crystal, symmetry, system, theory, remark, result
C1 Na6 Te1, "P-6m2, #187", -, PBE, -, a-axis lattice constant 5.094 angstrom; unit cell dimension c 9.204 angstrom; D_calc 2.228 g cm⁻³; mean nearest-neighbour distance 2.717 angstrom
As3 Ga2 In4 P3, "Cm, #8", "+2% uniaxial strain along [001], other dimensions held", PBEsol, doubtful: the gap is so narrow that the bands may be crossed or inverted, calculated smallest direct gap 0.035 eV